Computed values

crystal  system  functional  remark  gas-phase electronic energy component of the Gibbs free energy of activation at 25 °C [kJ/mol]  continuum solvation component of the Gibbs free energy barrier at 25 °C [kJ/mol]  zero-point energy contribution to the Gibbs free energy of activation at 25 °C [kJ/mol]  ΔH$_{therm}$ contribution to ΔG‡(25 °C) [kJ/mol]  entropic component of the activation free energy (−TΔS, 25 °C) [kJ/mol]
aqueous-phase Ge–Si bond scission by OH⁻ in the Ge(OSiH$_3$)$_3$-SiH$_3$ model cluster for SiGe under native oxide  associative pathway, 3 additional explicit waters, etchant concentration 1 mol/L  ωB97M-V/SMD//B3LYP-D4  this method missed its lab check; ωB97M-V's barriers for Ge and SiGe are far above those from measured etch rates  128.8  -4.5  -11.2  2.6  -9.2